PBE0-D3(BJ) run on gaseous MnCp(CO)2(OH2) finished: dipole moment = 3.74 D, highest occupied molecular orbital eigenvalue, ε_HOMO = -5.79 eV, computed ε_LUMO − ε_HOMO = 4.60 eV, ZPVE = 336.9 kJ/mol, S⦵(298 K) = 437 J/(mol K), harmonic wavenumber of the strongest infrared band = 1998 cm-1
scalar-relativistic r2SCAN run on pair of neutral B and Sn atoms in vacuum, positive sign corresponds to δ+ on Sn, lowest electronic state obtained finished: dipole moment with the atoms 0.4 Å apart = -0.39 D, dipole moment with the atoms 0.45 Å apart = -0.64 D, dipole moment with the atoms 0.5 Å apart = -2.22 D, dipole moment with the atoms 0.6 Å apart = -1.03 D, dipole moment with the atoms 0.7 Å apart = -0.52 D, dipole moment with the atoms 0.8 Å apart = -0.03 D
ωB97M-V without VV10//ωB97X-D3(BJ) run on gaseous SiF3I, name: trifluoroiodosilane finished: dipole moment = 1.22 D
ωB97X-D3(BJ) run on gaseous Hf(OSiH2OSiH2OH)(CH3O)(MeCp)2 finished: dipole moment = 5.14 D
ωB97X-D3(BJ) run on gaseous RuO3(OH)2 (remark: a species has a lower, rearranged form) finished: dipole moment = 1.72 D
ωB97M-V without VV10//ωB97X-D3(BJ) run on gaseous TaO2F, name: fluorodioxotantalum finished: dipole moment = 5.62 D
ωB97X-D3(BJ) run on gaseous Cu(CH3N(CH3)NH) finished: dipole moment = 2.84 D
PBE0-D3(BJ) run on gaseous SnMe3(OPh) finished: dipole moment = 3.17 D, highest occupied molecular orbital eigenvalue, ε_HOMO = -5.96 eV, computed ε_LUMO − ε_HOMO = 5.43 eV, ZPVE = 531.3 kJ/mol, S⦵(298 K) = 516 J/(mol K), harmonic wavenumber of the strongest infrared band = 782 cm-1
ωB97X-D3(BJ) run on gaseous Co(NH2NH)Cl finished: dipole moment = 5.68 D
scalar-relativistic r2SCAN run on pair of neutral Ga and Cd atoms in vacuum, positive sign corresponds to δ+ on Cd, lowest electronic state obtained finished: dipole moment with the atoms 0.3 Å apart = -1.46 D, dipole moment with the atoms 0.35 Å apart = 0.06 D, dipole moment with the atoms 0.4 Å apart = -0.84 D, dipole moment with the atoms 0.45 Å apart = -0.15 D, dipole moment with the atoms 0.5 Å apart = -1.36 D, dipole moment with the atoms 0.6 Å apart = -1.84 D
ωB97M-V without VV10//ωB97X-D3(BJ) run on gaseous Mn(O2CH)2, name: bis(formato)manganese finished: dipole moment = 0.01 D
scalar-relativistic r2SCAN run on pair of neutral In and Au atoms in vacuum, positive sign corresponds to δ+ on Au, lowest electronic state obtained finished: dipole moment with the atoms 0.4 Å apart = 1.44 D, dipole moment with the atoms 0.45 Å apart = -0.76 D, dipole moment with the atoms 0.5 Å apart = -1.11 D, dipole moment with the atoms 0.6 Å apart = 1.27 D, dipole moment with the atoms 0.7 Å apart = -0.93 D, dipole moment with the atoms 0.8 Å apart = -0.93 D
ωB97M-V without VV10//ωB97X-D3(BJ) run on gaseous MnBr(CO)2, name: bromodicarbonylmanganese finished: dipole moment = 4.17 D
PBE0-D3(BJ) run on gaseous Sn(iPr)4 finished: dipole moment = 0.15 D, highest occupied molecular orbital eigenvalue, ε_HOMO = -6.65 eV, computed ε_LUMO − ε_HOMO = 6.40 eV, ZPVE = 978.1 kJ/mol, S⦵(298 K) = 612 J/(mol K), harmonic wavenumber of the strongest infrared band = 3014 cm-1
ωB97M-V without VV10//ωB97X-D3(BJ) run on gaseous Si(OH)2(OEt)2, name: diethoxydihydroxysilane finished: dipole moment = 0.35 D
PBE0-D3(BJ) run on gaseous SnMeF3 finished: dipole moment = 4.67 D, highest occupied molecular orbital eigenvalue, ε_HOMO = -10.20 eV, computed ε_LUMO − ε_HOMO = 8.26 eV, ZPVE = 110.7 kJ/mol, S⦵(298 K) = 358 J/(mol K), harmonic wavenumber of the strongest infrared band = 647 cm-1
scalar-relativistic r2SCAN run on pair of neutral Li and Cs atoms in vacuum, positive sign corresponds to δ+ on Cs, lowest electronic state obtained finished: dipole moment with the atoms 0.35 Å apart = 1.87 D, dipole moment with the atoms 0.4 Å apart = 1.84 D, dipole moment with the atoms 0.45 Å apart = 4.33 D, dipole moment with the atoms 0.5 Å apart = 3.89 D, dipole moment with the atoms 0.6 Å apart = 0.72 D, dipole moment with the atoms 0.7 Å apart = -0.01 D
scalar-relativistic r2SCAN run on pair of neutral B and Kr atoms in vacuum, positive sign corresponds to δ+ on Kr, lowest electronic state obtained finished: dipole moment with the atoms 2.6 Å apart = 1.43 D, dipole moment with the atoms 2.8 Å apart = 0.98 D, dipole moment with the atoms 3 Å apart = 0.66 D
ωB97M-V without VV10//ωB97X-D3(BJ) run on gaseous SiCl3(acac), name: (acetylacetonato)trichlorosilane finished: dipole moment = 8.06 D
ωB97M-V without VV10//ωB97X-D3(BJ) run on gaseous COBr2, name: carbonyl bromide finished: dipole moment = 1.31 D
PBE0-D3(BJ) run on gaseous SiMe3Cl finished: dipole moment = 2.26 D, highest occupied molecular orbital eigenvalue, ε_HOMO = -8.34 eV, computed ε_LUMO − ε_HOMO = 8.03 eV, ZPVE = 295.1 kJ/mol, S⦵(298 K) = 362 J/(mol K), harmonic wavenumber of the strongest infrared band = 866 cm-1
ωB97M-V without VV10//ωB97X-D3(BJ) run on gaseous Ru(allyl)(CO)3, name: (allyl)tricarbonylruthenium finished: dipole moment = 2.06 D
scalar-relativistic r2SCAN run on pair of neutral As and Rh atoms in vacuum, positive sign corresponds to δ+ on Rh, lowest electronic state obtained finished: dipole moment with the atoms 1.3 Å apart = -1.64 D, dipole moment with the atoms 1.4 Å apart = -1.10 D, dipole moment with the atoms 1.5 Å apart = -0.67 D, dipole moment with the atoms 1.6 Å apart = -0.33 D, dipole moment with the atoms 1.8 Å apart = 0.15 D, dipole moment with the atoms 2 Å apart = 0.55 D
scalar-relativistic r2SCAN run on pair of neutral Mn and Ba atoms in vacuum, positive sign corresponds to δ+ on Ba, lowest electronic state obtained finished: dipole moment with the atoms 0.7 Å apart = 0.83 D, dipole moment with the atoms 0.8 Å apart = 1.97 D, dipole moment with the atoms 0.9 Å apart = 2.15 D, dipole moment with the atoms 1 Å apart = 1.64 D, dipole moment with the atoms 1.1 Å apart = 0.88 D, dipole moment with the atoms 1.2 Å apart = 0.18 D